We ran SCAN on tetragonal bismuth oxybromide (space group P4/nmm, tetragonal) (remark: without LO-TO splitting) and found that its highest phonon wavenumber at q = 0 (without LO–TO splitting) is 470 cm^-1.
As measured, Mn2SiO4 (Pnma) has a longitudinal speed of sound of 6.988 km/s (olivine, single crystal, 298 K, Hill average of single-crystal constants, resonance), a transverse speed of sound of 3.634 km/s (300 K, isotropic average, from elastic constants) and a Debye temperature of 535.2 K (olivine, single crystal, 298 K, from elastic constants, Hill average of single-crystal constants, resonance). When Mn2SiO4 (space group Pnma) is calculated with r²SCAN, the longitudinal velocity of sound is 6.88 km s⁻¹, the shear wave velocity is 3.50 km s⁻¹ and the Debye temperature (ΘD) is 514 K.